Calculated properties

At the HSE06+D3(BJ) level, TaReS$_{4}$ (tantalum rhenium sulfide) (P$\bar{1}$, No. 2) shows a N(E) within ~0.4 eV of E$_{F}$ of 0.111 states/eV per atom.

At the DFT (r2SCAN) level, Sr$_{2}$GeO$_{4}$ (010) (P2$_{1}$/m, No. 11) (14.6 Å film) shows an E$_{vac}$ − E$_{CBM}$ of 2.15 eV.

At the vdW-DF3-opt2 level, the (001) face of Zr-Ru-Pd compound Zr$_{6}$Ru$_{5}$Pd (Immm, No. 71) (6.9 Å film) shows a work function of 4.45 eV.

According to DFT (r2SCAN), a neutral vacant Al site (VAl) (8-fold site) in Hf$_{4}$Ta$_{2}$Al$_{3}$C$_{3}$ (hafnium tantalum aluminum carbide) (C2/c, No. 15) (24-atom cell, from the pure elements) has an E$_{form}$ of 3.15 eV.

According to DFT-PBEsol, CaSn$_{2}$Se$_{3}$ (calcium tin selenide) (C2/m, No. 12) (remark: doubtful: it relaxed to a cell whose proportions differ from the given one's by over 8%) has a calculated minimum direct band gap of 0.563 eV.

According to hybrid DFT (HSE06), the (001) surface of LaFeSi2 (Cmcm) (8.0 Å film) has a N(E) within ~0.2 eV of E$_{F}$ of 0.409 states/eV per atom, a spin polarization around the Fermi energy of 0.67 % and a highest spin moment of any atom of 2.785 μB.

At the r2SCAN+D4 level, a neutral Au antisite on the La site (AuLa) in La-Au-Zn compound La$_{2}$Au$_{3}$Zn$_{6}$ (P31m, No. 157) (33-atom cell) shows a N(E) within ~0.4 eV of E$_{F}$ of 0.477 states/eV per atom.

At the hybrid DFT (HSE06) level, a Ge-for-Sn substitution (GeSn) in Ca-Mg-Sn compound CaMgSn (P4/nmm, No. 129) (1 in 8) (remark: doubtful: it includes the strain energy of another functional's geometry) shows a ΔE$_{sub}$ of 0.12 eV.

According to r2SCAN+D3(BJ)-ATM, a neutral Se interstitial ($\mathrm{Se_{i}}$) in Cu$_{2}$CaSb$_{2}$O$_{4}$Se$_{2}$ (I4/mmm, No. 139) (44-atom cell) has a N(E) within ~0.4 eV of E$_{F}$ of 0.267 states/eV per atom.

According to DFT (r2SCAN), a neutral Sc-on-La antisite in LaScAl2 (Fm-3m) (64-atom cell, from the pure elements) has an E$_{form}$ of -0.02 eV.

At the DFT (r2SCAN) level, the Zr-Pt-Cu-Al compound ZrPtCuAl (F$\bar{4}$3m, No. 216) shows a N(E) within ~0.4 eV of E$_{F}$ of 0.362 states/eV per atom.

According to DFT (LDA), a B-for-C substitution (BC) in Y$_{3}$AlC (yttrium aluminum carbide) (Pm$\bar{3}$m, No. 221) (1 in 8) (remark: doubtful: it includes the strain energy of another functional's geometry) has a ΔE$_{sub}$ of 1.65 eV.